monoclinic ZrO2 in P21/c, Cl on O's site next to a vacancy of O, charge -1, on the O site with 3 Zr at 2.05 to 2.16 Å, atom: Cl with 5 Zr at 2.43 to 3.30 Å and 8 O at 2.71 to 3.08 Å, part of the defect by r2SCAN ΔSCF (remark: such values missed their lab check, which had only other elements) => core-level Cl 2p binding-energy shift (relative to Cl on O's site at charge +1) -0.56 eV, initial-state part of the Cl 2p shift (relative to Cl on O's site at charge +1) -0.33 eV, final-state (screening) part of the Cl 2p shift (relative to Cl on O's site at charge +1) -0.23 eV
β-gallium oxide, Cl-Zn pair (Cl<sub>O</sub>–Zn<sub>Ga</sub>), charge 0, on the O site with 3 Ga at 1.84 to 1.94 Å and the Ga site with 4 O at 1.84 to 1.87 Å, atom: Cl with 2 Ga at 2.34 to 2.35 Å, 1 Zn at 2.35 Å and 5 O at 2.87 to 2.90 Å, part of the defect by PBEsol ΔSCF on r2SCAN geometries (remark: such values missed their lab check, which had only other elements) => core-level Cl 2p binding-energy shift (relative to Cl on O's site at charge +1) -0.71 eV
sphalerite (zinc sulfide), Cl-vacancy pair (Cl<sub>S</sub>–Vac<sub>S</sub>), charge +1, atom: Cl with 4 Zn at 2.50 to 2.85 Å, part of the defect by PBEsol ΔSCF on r2SCAN geometries (remark: such values missed their lab check, which had only other elements) => core-level Cl 2p binding-energy shift (relative to Cl on S's site at charge +1) -0.24 eV